According to PBEsol, InGa2As3 (space group P63mc) has a bulk modulus of 63 GPa.

According to PBEsol, Ga2BAl3N6 (space group P31m) (-2% biaxial strain in the (0001) plane) has a mean electron mass of 0.31 electron masses.

According to LDA, Pt2Ir2SiGe3 (space group Pm) (on the lattice of Pt2Ni2SiGe3) has a density of states within about 0.2 eV of the Fermi level of 0.148 states/eV per atom.

At the PBE level, scheelite-type INaO4 (-3% biaxial strain parallel to (001)) shows a static permittivity of 8. As measured, unstrained INaO4 (scheelite structure, I41/a) has a static permittivity of 6.3 (polycrystal, 298 K).

At the PBEsol level, tetragonal C2VZr (space group P4/mmm) (in the ZrTaC2 lattice) (remark: doubtful) shows a resistivity times mean free path, ρλ (along c) of 8.425 10⁻¹⁶ Ω m².

According to PBEsol, hexagonal AlInN2Ti4 (space group P-6m2) (-1.2% biaxial strain parallel to (11-20)) has a lattice constant a of 2.988 Å, a lattice constant c of 13.56 Å, a density of 5.667 g/cm³, a mean distance to the nearest neighbour of 2.253 Å, a shortest distance from Al to its first shell of neighbours of 2.789 Å and a longest distance from Al to its first shell of neighbours of 3.032 Å.

At the PBEsol level, Ga2InAsSb2 (space group P3m1) shows a volume of 29 Å³ per atom.

According to PBE, tetragonal GeS4Sb2 (space group I-4m2) (under an applied pressure of 1 GPa) has a lattice constant a of 5.471 Å, a lattice constant c of 10.82 Å, a density of 4.556 g/cm³, a mean distance to the nearest neighbour of 2.706 Å, a shortest distance from S to its first shell of neighbours of 2.686 Å and a longest distance from S to its first shell of neighbours of 2.735 Å.

According to PET-MAD-S 1.6 (machine-learned potential), triclinic F12HgPt2Zn (space group P-1) has a lowest optical phonon at the zone centre (negative if imaginary) of 52.13 cm⁻¹.

At the PET-OMAD-S (machine-learned potential) level, trigonal C6NbTa5 (space group P-3m1) shows a shear modulus (Hill average) of 151.2 GPa, a Young's modulus (Hill average) of 388.7 GPa, an elastic constant C11 of 494.5 GPa, an elastic constant C12 of 181.0 GPa, an elastic constant C13 of 231.2 GPa and an elastic constant C33 of 437.7 GPa.

According to optB88-vdW, hexagonal MoS4Ta (space group P-6m2) (+1% biaxial strain parallel to (0001)) has a lowest optical phonon at the zone centre (negative if imaginary) of 22.78 cm⁻¹.

At the PBE+D3(BJ) level, rhombohedral BiSb3Se2Te4 (space group R3m) shows an energy of formation of -0.2 eV per atom.